First-principles data

a-InGaZnO4, O atom (bonded to 1 In, 1 Ga and 1 Zn at 1.79 to 2.09 Å), quenched structure 1, no defects by LAK on r2SCAN geometries (remark: such values missed their lab check; a learned potential made the glass) → C_Q(¹⁷O) 4.58 MHz